{"formula": "NaGaBr3", "sg": "C2/m", "xc": "HSE06 hybrid DFT", "calculated E_g [eV]": 4.3}